DFT results

crystal  symmetry  system  theory  remark  result
α-quartz SiO₂  -  vanadium dopant on a Si site, total spin moment of 1 μB in the 0 charge state and 2 μB in the -1 charge state  r2SCAN + one-dimensional multiphonon theory with HSE06 coupling  such values missed their lab check badly, and real capture can be far faster  direct multiphonon electron capture cross-section at 300 K, charge state 0 1.9e-17 cm²
dissociative attachment process e + AlClI → I + AlCl⁻ in the gas phase  -  -  PBE0-D3(BJ)//ωB97X-D3(BJ)  not checked against measurements  thermodynamic threshold (T = 0 K) 1.48 eV
SiMe4 adsorbed on bare anatase TiO2(101)  -  intact molecule, surface coverage 0.86 nm^-2  HSE06-D3//r2SCAN+rVV10  not checked against measurements  binding energy to the surface (negative if bound) -0.78 eV
amorphous HfO2 with 6.7 OH per nm²  -  C atom (bonded to 3 H and C; one of 3 alike) of intact adsorbed AlEt3, coverage 0.84 per nm²  r2SCAN ΔSCF on r2SCAN+rVV10 geometries  its lab check passed, but had no case like this; one small patch, and a learned potential made the glass  EB(C 1s) (adsorbate-free surface E_vac = 0, calibrated to one experimental line) 288.71 eV
wurtzite AlN  P63mc  interstitial H next to interstitial N, charge 0, C1 symmetry, local vibrational mode: the 2nd highest of 4, a bend or wag of H across its bond to N  r2SCAN meta-GGA  -  change in harmonic vibrational frequency on ¹⁵N labelling of the ¹⁴N atom of the defect -2.1 cm⁻¹; ¹⁴N → ¹⁵N isotope shift of the harmonic frequency for an N atom 1.46 Å from the defect N atom -2.0 cm⁻¹
isolated Zr atom on defective free-standing ML 1T-PtSe₂ (one V_Se, upper Se sublayer)  -  -  RPBE on r2SCAN+rVV10 geometries  the same calculation in r2SCAN+rVV10 missed its lab check; a lower state that displaces an atom of the sheet isn't counted  binding energy at the global-minimum site with respect to the free atom, positive if bound 6.51 eV; ΔE at the most stable site, relative to an adatom on the defect-free sheet -3.22 eV
the gas-phase reaction PMe3 + NH3 → PMe2(NH2) + CH4  -  -  r2SCAN-D4//PBE0-D3(BJ)  not checked against measurements  enthalpy of reaction at 298 K -21.7 kJ/mol
GaP  -  O dopant on a P site (O(P)), net charge -1 e  GGA-PBEsol  from a small supercell, whose images affect the defect strongly  nearest-neighbor O–Ga distance (4 Ga atoms) 2.11 angstrom; O–Ga bond-stretching force constant (4 nearest Ga neighbours) 2.4 eV/Å²
the gas-phase dissociative electron attachment e⁻ + Al(CF3) → Al⁻ + CF3  -  -  r2SCAN-D4//ωB97X-D3(BJ)  not checked against measurements  thermodynamic threshold (T = 0 K) 2.19 eV
amorphous InGaZnO4 (cooled at 3 K/ps)  -  O atom (bonded to 1 In, 1 Ga and 1 Zn; 3.67 Å from the defect) at an O vacancy holding one H (charge -1; as H on metal; the missing O was bonded to 1 In, 1 Ga and 1 Zn; nearest metals In at 1.7 Å, Ga at 1.8 Å, Zn at 2.1 Å, Zn at 2.8 Å and Ga at 3.1 Å)  LAK on r2SCAN geometries  such values missed their lab check; a learned potential made the glass; metals trap two of the electrons, and in HSE06 such forms are almost never as stable as charge +1  electric quadrupole coupling constant C_Q of the O-17 nucleus 4.30 MHz
O₂ on the Si-terminated tetragonal MoSi₂(112) surface at an initial O coverage of 7.3 atoms/nm²  -  1.24 nm² surface supercell  rev-vdW-DF2  the surface itself rearranges; the layer rearranges into a lower form than its reference; an adsorbed state may be short-lived; it may split as it lands; the layer has a lower arrangement that the search missed; may include a further rebuilding of the surface  net Bader charge of the adsorbate -1.58 e; adsorption-induced work function change 0.35 eV; largest harmonic frequency of the adsorbed species 839 cm⁻¹
amorphous In-Ga oxide (In:Ga = 1:1)  -  In atom (with a share of the trapped electrons; neighbours O at 2.14, 2.16, 2.30, 2.31 and 2.38 Å; nearest metal In at 3.02 Å; 3.11 Å from the defect) at interstitial H (charge -1; as a hydroxyl; nearest metals Ga at 2.4 Å, Ga at 2.4 Å, Ga at 2.6 Å, In at 2.9 Å and In at 3.1 Å)  LAK on r2SCAN geometries  such values missed their lab check, which had only other elements; a learned potential made the glass; it may ionize in a larger cell; metals trap two of the electrons, and in HSE06 such forms are almost never as stable as charge +1; includes a lasting rearrangement of the glass  ¹¹⁵In quadrupolar coupling constant C_Q -225 MHz; electric-field-gradient (EFG) asymmetry η 0.55
gas-phase dissociative electron attachment e⁻ + butyrolactone → C4H5O2⁻ (SMILES O=C1[CH]CCO1) + H  -  parent molecule: γ-butyrolactone  PBE0-D3(BJ)//ωB97X-D3(BJ)  not checked against measurements  thermodynamic threshold (T = 0 K) 2.33 eV
one S atom on suspended graphene with a hexagonal hexavacancy whose 6 edge carbons are substituted with N  -  -  r2SCAN+rVV10  r2SCAN+rVV10 missed the one such barrier measured; the atom falls into the opening, which then holds it  energy barrier for passing through the sheet from the landing site 0.00 eV
reaction MoCp(CO)2(NO)(g) + 4/9 (CH3)2NNH2(g) → Mo(s) + 5/6 CpH(g) + 4/9 CH3NCH2(g) + 3/2 CO2(g) + 4/3 HCN(g) + 1/18 N2(g)  -  -  RPBE//rev-vdW-DF2  this method missed its lab check, putting depositions too far uphill  ZPE-uncorrected reaction energy (electronic energies only) 0.05 eV; reaction Gibbs energy at 200 °C with all gaseous species at partial pressures of 1 bar -1.99 eV; reaction Gibbs energy at 300 °C with all gaseous species at partial pressures of 1 bar -2.37 eV; reaction Gibbs energy at 400 °C with all gaseous species at partial pressures of 1 bar -2.76 eV
one carbon atom introduced into the amorphous Ti₄₂Si₈N₅₀ structure  -  mean over sampled cells, zero-point vibrations neglected  PBEsol on rescaled r2SCAN geometries  not checked against measurements; the glass itself settled at a saddle, which makes this unsure; for H in metallic glasses such barriers are mostly above the measured ones; a learned potential made the glass  activation energy of permeation (per atom, from diamond) 2.90 eV